gaseous Mo(NtBu)Br2, name: dibromo(tert-butylimido)molybdenum by binary-encounter-Bethe (BEB) theory on G0W0 levels//ωB97X-D3(BJ) (remark: not checked against measurements) => total electron-impact ionization cross section Q_ion(70 eV) 27.3 Å², total electron-impact ionization cross section Q_ion(100 eV) 26.1 Å², total electron-impact ionization cross section Q_ion(200 eV) 20.3 Å², total electron-impact ionization cross section Q_ion(500 eV) 11.7 Å², total electron-impact ionization cross section Q_ion(1000 eV) 7.03 Å²
silicon (Si), interstitial Na complexed with a substitutional Au impurity, charge +1, spin 1/2, about Cs symmetry, nucleus: Si with 3 Si at 2.33 to 2.36 Å and 1 Au at 2.42 Å, with the most spin, mean of 2 alike by DD-PBE0 on HSE06 geometries (remark: the ground state is unsure; the isotropic part lacks core polarization) => Si-29 contact hyperfine constant -47.3 MHz, anisotropic ²⁹Si hyperfine constant b (A∥ = a + 2b) -20.4 MHz